DFT results

compound	method	remark	result
GeSiAsTeSe glass (atomic ratio Ge:Si:As:Te:Se = 18:11:27:21.6:22.4)	HSE06 hybrid DFT	a learned potential made the glass	calculated band gap (tail states excluded) 1.69 eV
amorphous Ti42La39W19 oxide	r2SCAN meta-GGA	a learned potential made the glass	static dielectric constant ε$_0$ 26.2